Al$_3$Cu$_2$Sc in P6/mmm, no. 191, neutral $\mathrm{V_{Cu}}$ defect, 36 atoms per supercell
functional: DFT (r2SCAN)
DOS near E$_F$ (about ±0.4 eV): 0.285 states/eV per atom

Cl$_3$Rb in P-1, no. 2
functional: DFT (r2SCAN)
formation energy from the elements: -1.17 eV/atom

CaNaP in F-43m, no. 216
functional: DFT (r2SCAN)
calculated VBM–CBM gap: 2.21 eV

Nb$_2$S$_9$ in P-1, no. 2, $\mathrm{Te_{S}}$ defect (site 5 of 9), x_Te = 2.78%
functional: optB88-vdW
calculated largest energy gap near the Fermi level: 0.957 eV
calculated energy gap between occupied and unoccupied states: 0.957 eV

AlPd$_2$Y$_2$ in P4/mbm, no. 127
functional: DFT (PBEsol)
B$_0$: 97 GPa

CrMo$_3$Nb$_4$(110) surface in P4/mmm, no. 123, 6.7 Å thin film
functional: DFT (r2SCAN)
total magnetic moment per atom: 0.16 μB/atom

PRh$_4$Si in R-3m, no. 166, $\mathrm{As_{P}}$ defect, 1/4 substitution
functional: r²SCAN+D3(BJ)-ATM
energy of substitution: 1.11 eV

Au$_2$Ca$_5$(001) surface in C2/c, no. 15, 7.6 Å thin film
functional: DFT (PBEsol)
γ$_{surf}$: 0.68 J/m²

Cu3SbSe4 in I-42m, Bi substituting for Sb, 1 in 4
functional: BEEF-vdW
energy of substitution: 0.01 eV

Mo$_2$S$_6$Se$_2$TaV in Pm, no. 6
functional: r²SCAN+D3(BJ)
DOS near E$_F$ (about ±0.4 eV): 0.184 states/eV per atom
spin polarization near the Fermi level: -47.09 %
highest spin magnetic moment among all atomic sites: 1.313 μB
mixing energy relative to TaMoS$_3$Se and VMoS$_3$Se in the R3m structure: -7.168 meV per atom

GaLa$_3$Zn$_2$ in Cmmm, no. 65, neutral $\mathrm{La_{Zn}}$ defect, 24-site supercell, all Δμ = 0 relative to the elemental phases
functional: DFT (PBEsol)
defect formation enthalpy ΔH$_f$: 0.96 eV

CaHfIr in P4/nmm
functional: PET-OMat-S (machine-learned potential)
formation energy from the elements: -0.65 eV/atom

V2TiMoS8 in Pmm2
functional: vdW-DF-cx
DOS near E$_F$ (about ±0.4 eV): 0.520 states/eV per atom
spin polarization near the Fermi level: 15.39 %
highest spin magnetic moment among all atomic sites: 0.773 μB

ordered Mg$_{0.6}$Hg$_{0.4}$Se in I-4m2, no. 119
functional: PET-OMAD-S (machine-learned potential)
frequency of the lowest Γ-point optical mode (negative values denote imaginary frequencies): 16.92 cm^-1

hexagonal Gd2O3 in P-3m1, Sc substituting for Gd, 1 in 12
functional: EV93
calculated largest energy gap near the Fermi level: 3.331 eV
calculated energy gap between occupied and unoccupied states: 3.331 eV
lab value: undoped Gd2O3 (cubic, Ia-3): band gap = 5.4 eV

Pt$_4$Si$_3$Sr$_2$ in I-4m2, no. 119
functional: HSEsol
DOS near E$_F$ (about ±0.2 eV): 0.446 states/eV per atom

Heusler MnCo2Si in Fm-3m, Al substituting for Co, 1 in 16
functional: DFT (r2SCAN)
DOS near E$_F$ (about ±0.4 eV): 0.287 states/eV per atom
spin polarization near the Fermi level: 75.68 %
total spin magnetic moment of the cell: 40 μB
highest spin magnetic moment among all atomic sites: 3.221 μB

AlC$_3$Hf$_2$Ta in R3m, no. 160
functional: DFT (r2SCAN)
DOS near E$_F$ (about ±0.4 eV): 0.322 states/eV per atom

P$_2$S$_3$ in Pmn2$_1$, no. 31
functional: r²SCAN+rVV10
calculated largest energy gap near the Fermi level: 2.592 eV
calculated energy gap between occupied and unoccupied states: 2.592 eV

ClH$_2$La, neutral $\mathrm{V_{H}}$ defect (6-fold site) in a sheet, 72-site supercell, all Δμ = 0 relative to the elemental phases
functional: WC
remark: doubtful: it includes the strain energy of another functional's geometry
defect formation enthalpy ΔH$_f$: 1.26 eV

InPd$_6$Pt$_2$ in Immm, no. 71
functional: HISS
DOS near E$_F$ (about ±0.4 eV): 0.624 states/eV per atom
mixing energy relative to Pt$_8$In and Pd$_8$In in the I4/mmm structure: -5.268 meV per atom

AgBiCu$_2$F$_8$ in I-4, no. 82, neutral $\mathrm{Ag_{Cu}}$ defect (site 2 of 2), 24 atoms per supercell
functional: DFT (r2SCAN)
remark: doubtful
total spin magnetic moment of the cell: 2 μB

Ag6Zn6Sn in C2/m, Cd substituting for Ag (site 3 of 3), 1 in 12
functional: r²SCAN+SOC
remark: doubtful: the cells may differ in a second way, such as a distortion that only some of them made, so their differences needn't come from the stated change
energy of substitution: -0.07 eV

MgLaRu in P-62m, (10-10) surface, 6.3 Å film
functional: hybrid DFT (HSE06)
calculated VBM–CBM gap: 0.00 eV

ordered InP$_{0.2}$As$_{0.8}$(001) surface in I4/mmm, no. 139, 14.0 Å thin film
functional: hybrid DFT (HSE06)
electron work function: 4.74 eV

Al$_6$CoCu$_2$Ru in P3m1, no. 156, neutral $\mathrm{V_{Al}}$ defect (site 4 of 6), 40 atoms per supercell
functional: DFT (PBEsol)
DOS near E$_F$ (about ±0.4 eV): 0.415 states/eV per atom

BFe in Cmcm, no. 63, $\mathrm{Sc_{Fe}}$ defect, 1/12 substitution
functional: DFT (r2SCAN)
cell parameter a: 2.959 angstrom
length of lattice vector b: 7.759 angstrom
unit-cell edge length c: 2.941 angstrom
average nearest-neighbor distance at the 7-coordinate dopant site: 2.294 angstrom
change in cell volume per atom: 4.794 %

CsRbAg6Te4 in C2/m
functional: hybrid DFT (HSE06)
V/N: 39.8 Å³ per atom

ordered MgIn$_{0.5}$Al$_{1.5}$O$_4$ in C2/m, no. 12, neutral $\mathrm{V_{Al}}$ defect (4-fold site), 28 atoms per supercell
functional: hybrid DFT (HSE06)
calculated largest energy gap near the Fermi level: 1.798 eV
calculated energy gap between occupied and unoccupied states: 1.081 eV
total spin magnetic moment of the cell: 3 μB
highest spin magnetic moment among all atomic sites: 0.679 μB

Co$_2$Fe$_2$Ni$_7$Pt in P4/mmm, no. 123
functional: DFT (r2SCAN)
DOS near E$_F$ (about ±0.4 eV): 0.824 states/eV per atom
spin polarization near the Fermi level: -63.41 %
highest spin magnetic moment among all atomic sites: 3.091 μB

hexagonal BaFeO$_3$
functional: r²SCAN+rVV10
DOS near E$_F$ (about ±0.4 eV): 0.232 states/eV per atom
spin polarization near the Fermi level: -90.77 %
highest spin magnetic moment among all atomic sites: 3.768 μB

GaHfTiZn in I-4m2, no. 119, neutral $\mathrm{V_{Hf}}$ defect, 32 atoms per supercell
functional: r²SCAN+D3(BJ)+SOC
DOS near E$_F$ (about ±0.4 eV): 0.709 states/eV per atom